Simulation summary

When interstitial O in Re [P63/mmc] (most stable site, O next to 4 Re) is calculated with r²SCAN, the O LVM energy (lowest of 3 modes, fixed host) is 78 meV, the O LVM energy (middle of 3 modes, fixed host) is 78 meV and the highest vibrational mode energy ħω of O (host atoms fixed) is 100 meV.